- VMoN (I4$_{1}$md): r²SCAN ρλ product along [001] 15.00 10⁻¹⁶ Ω m²
- TiB2 (P6/mmm), on the lattice of MgB2: GGA-PBEsol density of states N(E) averaged over approximately E$_{F}$ ± 0.2 eV 0.138 states/eV per atom
- AlB2-type ScB2 (P6/mmm): GGA-PBEsol density of states N(E) averaged over approximately E$_{F}$ ± 0.2 eV 0.307 states/eV per atom, mean Fermi speed 6.070 10⁵ m/s, direction-averaged Drude plasma frequency 5.688 eV, intraband plasma frequency ω$_{p}$ (E ∥ ab) 5.821 eV, Drude plasma frequency for light polarized along c 5.411 eV, directionally averaged resistivity–mean free path product 9.633 10⁻¹⁶ Ω m²
- NiAs-type VP: GGA-PBE density of states N(E) averaged over approximately E$_{F}$ ± 0.2 eV 0.651 states/eV per atom